ordered W₀.₂₅Mo₀.₇₅S₁.₅Se₀.₅ [Pm, no. 6] was studied in PET-OMat-S+D3(BJ) (machine-learned potential), where its GH equals 35.52 GPa, its aggregate Young's modulus Y (VRH) equals 88.03 GPa and its Poisson's ratio (Voigt–Reuss–Hill average) equals 0.239. Sn₃PbSeS₃ [P4/mmm, no. 123] was studied in DFT (PBEsol), where its GH equals 31.52 GPa, its aggregate Young's modulus Y (VRH) equals 80.57 GPa, its largest normal-mode wavenumber at the simulation cell's Brillouin-zone center equals 145.8 1/cm, its Poisson's ratio (Voigt–Reuss–Hill average) equals 0.278, its aggregate compressional wave velocity VP equals 4.080 km/s and its speed of sound (shear waves, polycrystal) equals 2.262 km/s. Al₃P₂As [Imm2, no. 44] was studied in PET-OMat-S (machine-learned potential), where its GH equals 44.02 GPa and its aggregate Young's modulus Y (VRH) equals 111.0 GPa. Al₂CS [R3̄m, no. 166] was studied in PET-OMAD-S (machine-learned potential), where its GH equals 119.8 GPa, its aggregate Young's modulus Y (VRH) equals 284.9 GPa, its elastic stiffness c11 equals 360.1 GPa, its elastic stiffness c12 equals 56.15 GPa, its elastic stiffness c13 equals 44.32 GPa and its elastic stiffness c33 equals 362.9 GPa. Within MACE-MPA-0+D3(BJ) (machine-learned potential), tetragonal perovskite NaTaO₃ is found to have a GH of 107.7 GPa, an aggregate Young's modulus Y (VRH) of 258.9 GPa, an elastic stiffness c11 of 230.9 GPa, an elastic stiffness c12 of 83.00 GPa, an elastic stiffness c13 of 67.85 GPa and an elastic stiffness c33 of 448.8 GPa. Within PET-OMat-S (machine-learned potential), ordered Sn₀.₅Si₀.₃Ge₀.₂ [R3m, no. 160] is found to have a GH of 24.62 GPa, an aggregate Young's modulus Y (VRH) of 62.56 GPa, an elastic stiffness c11 of 75.69 GPa, an elastic stiffness c12 of 25.85 GPa, an elastic stiffness c13 of 28.66 GPa and an elastic stiffness c33 of 94.01 GPa. Within PET-OMAD-S (machine-learned potential), ordered In₀.₄Al₀.₂Ga₀.₄As₀.₈Sb₀.₂ [Cm, no. 8] is found to have a GH of 28.68 GPa, an aggregate Young's modulus Y (VRH) of 73.54 GPa, a largest normal-mode wavenumber at the simulation cell's Brillouin-zone center of 338.0 1/cm, an excess enthalpy over a mechanical mixture of Cm In₂Ga₃As₄Sb and Cm In₂Al₃As₄Sb of -0.098 meV atom⁻¹, a Poisson's ratio (Voigt–Reuss–Hill average) of 0.282 and a Vickers hardness HV from an empirical formula of 4.331 GPa. MgGa₂SnN₄ [Pm, no. 6] was studied in MACE-MPA-0 (machine-learned potential), where its GH equals 68.67 GPa and its aggregate Young's modulus Y (VRH) equals 174.5 GPa. Within MACE-MPA-0 (machine-learned potential), SrPd4Pt [Cmmm] is found to have a GH of 46.03 GPa, an aggregate Young's modulus Y (VRH) of 120.4 GPa, a largest normal-mode wavenumber at the simulation cell's Brillouin-zone center of 191.0 1/cm, an excess enthalpy over a mechanical mixture of P6/mmm SrPt₅ and P6/mmm SrPd₅ of -13.82 meV atom⁻¹, a Poisson's ratio (Voigt–Reuss–Hill average) of 0.308 and an aggregate compressional wave velocity VP of 4.034 km/s. Within SevenNet-0 (machine-learned potential), Sr₂Pd₄BiAsP₂ [Amm2, no. 38] is found to have a GH of 15.95 GPa, an aggregate Young's modulus Y (VRH) of 44.81 GPa, a largest normal-mode wavenumber at the simulation cell's Brillouin-zone center of 263.4 1/cm, a Poisson's ratio (Voigt–Reuss–Hill average) of 0.404, an aggregate compressional wave velocity VP of 3.648 km/s and a speed of sound (shear waves, polycrystal) of 1.463 km/s. SrFeCO₂ [P4/mmm, no. 123] was studied in PET-OMat-S (machine-learned potential), where its GH equals 46.72 GPa, its aggregate Young's modulus Y (VRH) equals 122.9 GPa, its elastic stiffness c11 equals 175.9 GPa, its elastic stiffness c12 equals 97.36 GPa, its elastic stiffness c13 equals 52.90 GPa and its elastic stiffness c33 equals 239.6 GPa. Within PET-OMat-S+D3(BJ) (machine-learned potential), ordered AgAl₀.₇₅Ga₀.₂₅SeTe [C2, no. 5] is found to have a GH of 13.44 GPa, an aggregate Young's modulus Y (VRH) of 37.01 GPa, a largest normal-mode wavenumber at the simulation cell's Brillouin-zone center of 354.5 1/cm and an excess enthalpy over a mechanical mixture of I212121 AgAlSeTe and I212121 AgGaSeTe of 0.159 meV atom⁻¹. Within PET-OMAD-S (machine-learned potential), ordered Na₀.₇₅Li₀.₂₅H₂N [C2, no. 5] is found to have a GH of 5.61 GPa, an aggregate Young's modulus Y (VRH) of 14.89 GPa, a largest normal-mode wavenumber at the simulation cell's Brillouin-zone center of 3371 1/cm, a Poisson's ratio (Voigt–Reuss–Hill average) of 0.327, an aggregate compressional wave velocity VP of 3.975 km/s and a speed of sound (shear waves, polycrystal) of 2.014 km/s. Within PET-OMAD-S (machine-learned potential), W₃Ta₃B₂P₂ [Amm2, no. 38] is found to have a GH of 110.9 GPa, an aggregate Young's modulus Y (VRH) of 291.5 GPa and a largest normal-mode wavenumber at the simulation cell's Brillouin-zone center of 570.5 1/cm. ScInO₃ [R3c, no. 161] was studied in MACE-MPA-0 (machine-learned potential), where its GH equals 71.39 GPa, its aggregate Young's modulus Y (VRH) equals 186.7 GPa, its elastic stiffness c11 equals 274.4 GPa, its elastic stiffness c12 equals 134.2 GPa, its elastic stiffness c13 equals 103.9 GPa and its elastic stiffness c33 equals 234.3 GPa. Ti₂NbCo₄Al₅ [Pm, no. 6] was studied in SevenNet-0 (machine-learned potential), where its GH equals 41.95 GPa, its aggregate Young's modulus Y (VRH) equals 114.7 GPa, its largest normal-mode wavenumber at the simulation cell's Brillouin-zone center equals 366.6 1/cm and its excess enthalpy over a mechanical mixture of Pm Ti₃Co₄Al₅ and Pm Nb₃Co₄Al₅ equals 4.717 meV atom⁻¹.